ordered WS0.5Se1.5 (P3m1, no. 156)
functional: PET-OMat-S (machine-learned potential)
remark: doubtful: it includes the strain energy of another functional's geometry
formation energy: -0.59 eV per atom

marcasite-type FeSe2 (Pnnm, no. 58)
functional: DFT (PBEsol)
bulk modulus: 139 GPa
measured: bulk modulus = 121.6 GPa (marcasite type (ferroselite), single crystal, 298 K, second-order Birch-Murnaghan fit to 46 GPa, X-ray diffraction under pressure)

ZrFeAuIn (P4mm)
functional: PET-OMat-S (machine-learned potential)
lowest optical phonon at the zone centre (negative if imaginary): 75.06 cm⁻¹

TaNbVN3 (P-6m2), P-6m2 order with 14% unlike pairs
functional: PET-OMat-S (machine-learned potential)
shear modulus (Hill average): 211.8 GPa
Young's modulus (Hill average): 520.4 GPa
highest zone-centre vibration of the computed cell: 644.1 cm⁻¹
energy relative to the P3m1 order: 0.923 meV/atom
Poisson's ratio (Hill average): 0.229
longitudinal speed of sound in a polycrystal: 7.806 km/s

ordered Ga0.5Al1.5S3 (Cm, no. 8)
functional: SevenNet-0 (machine-learned potential)
shear modulus (Hill average): 32.93 GPa
Young's modulus (Hill average): 85.91 GPa
Poisson's ratio (Hill average): 0.305
longitudinal speed of sound in a polycrystal: 6.286 km/s
transverse speed of sound in a polycrystal: 3.332 km/s
elastic Debye temperature: 414.0 K

Ga3AlLi4O8 (P1, no. 1), +1.2% biaxial strain in the (001) plane
functional: DFT (r2SCAN)
energy relative to the unstrained cell: 1.402 meV/atom
mean in-plane stress, positive in tension: 2.130 GPa

Co3Rh3VAs4 (P-6m2, no. 187)
functional: DFT (PBE)
theoretical gap between filled and empty bands at the mesh's k-points, which can be wider than the band gap (0 if under 0.1 eV): 0.00 eV

VW3 (Cmmm), +2.4% biaxial strain in the (010) plane, other dimensions held
functional: DFT (r2SCAN)
remark: without LO-TO splitting
highest zone-center phonon frequency: 238 cm⁻¹

Ti8CaSr7O24 (Pm-3m, no. 221), -1% biaxial strain in the (111) plane
functional: rigid-ion Morse (force field)
energy relative to the unstrained cell: 2.904 meV/atom
mean in-plane stress, positive in tension: -3.951 GPa

Zn5Ag5Sr2 (P6mm, no. 183), +1% biaxial strain in the (0001) plane
functional: DFT (PBE)
remark: doubtful
density of states within about 0.4 eV of the Fermi level: 0.475 states/eV per atom
energy relative to the unstrained cell: 1.196 meV/atom

NaLaS2 (R-3m)
functional: PET-OMat-S (machine-learned potential)
volume: 25.8 Å³ per atom

InGaAl2N4 (P-42m), +0.8% uniaxial strain along [001]
functional: DFT (LDA)
theoretical band gap: 1.95 eV

AlScMgO4 (R3m, no. 160), +0.5% biaxial strain in the (0001) plane
functional: MACE-MPA-0 (machine-learned potential)
energy relative to the unstrained cell: 0.524 meV/atom
mean in-plane stress, positive in tension: 1.499 GPa

Al5Nb (R-3c, no. 167)
functional: DFT (PBEsol)
density of states within about 0.4 eV of the Fermi level: 0.295 states/eV per atom

MgPbO3 (R3c)
functional: GW (G0W0@PBE)
theoretical band gap: 1.76 eV

AsSbSeTe2, two-dimensional crystal
functional: DFT (PBE)
lowest optical phonon at the zone centre (negative if imaginary): 26.98 cm⁻¹

Bi3GaIn2 (C222, no. 21), -0.8% biaxial strain in the (100) plane
functional: DFT (PBEsol)
longest distance from In to its first shell of neighbours: 3.792 Å
strain normal to the (100) plane: 0.759 %

ordered W0.25Mo0.75S2 (P-6m2, no. 187), +2% biaxial strain in the (0001) plane
functional: PET-OMat-S+D3(BJ) (machine-learned potential)
volume: 18.1 Å³ per atom

B1 MgS
functional: hybrid DFT (HSE06)
theoretical band gap: 3.82 eV

Sn4HfGe3 (P3m1)
functional: DFT (PBE)
volume: 31.3 Å³ per atom

MgCu2SiS4 (P-3m1, no. 164)
functional: DFT (PBE)
lattice constant a: 3.589 Å
lattice constant c: 13.91 Å
density: 3.294 g/cm³
mean distance to the nearest neighbour: 2.209 Å
measured: MgCu2SiS4 (phase not stated): density = 3.392 g/cm³ (X-ray density, orthorhombic)

Bi2Te2S, two-dimensional crystal
functional: hybrid DFT (HSE06)
electron affinity: 4.45 eV

ZnBeSeTe (Pmm2, no. 25)
functional: PET-MAD-S 1.6+D3(BJ) (machine-learned potential)
volume: 23.0 Å³ per atom

CuPt-ordered InGaP2 (R3m), at 1.5 GPa
functional: HSE06@PBE
theoretical smallest direct gap: 1.587 eV
measured: Ga0.5In0.5P (CuPt-ordered, R3m) at ambient pressure: band gap = 1.85 eV (298 K, ordered alloy, smallest gap observed)

PbAl2HfO6 (R32)
functional: DFT (LDA)
formation energy: -3.00 eV per atom

Sn2SSe (Pmm2)
functional: AM05
theoretical band gap: 0.00 eV

anti-Ruddlesden-Popper Sr4Sb2O (I4/mmm, no. 139)
functional: DFT (PBEsol)
theoretical band gap: 0.97 eV

PtS2, two-dimensional crystal, +1% biaxial strain in its plane
functional: GFN1-xTB (tight binding)
hole mass (harmonic mean over directions): 1.774 m_e
energy relative to the unstrained cell: 1.913 meV/atom
mean in-plane stress, positive in tension: 0.784 N/m

Mo3NbSe8 (Pmm2, no. 25), +3% uniaxial strain along [001]
functional: DFT (LDA)
remark: doubtful
density of states within about 0.4 eV of the Fermi level: 0.271 states/eV per atom

IrPd5GeSi2 (Amm2, no. 38)
functional: DFT (PBE)
density of states within about 0.2 eV of the Fermi level: 0.380 states/eV per atom

Te2MoO9 (P-3m1)
functional: PET-OMAD-S (machine-learned potential)
volume: 14.4 Å³ per atom

PbCdAg2 (F-43m, no. 216)
functional: LAK
volume: 24.3 Å³ per atom